Compound & Symmetry & Method & Remark & ΔH_mix relative to LaPtGe₂ (Cmcm) and LaPtSi₂ (Cmcm) [meV per atom] \\
\hline
LaPtSiGe & Amm2, #38 & rev-vdW-DF2 & doubtful: it includes the strain energy of another functional's geometry & 12.86 \\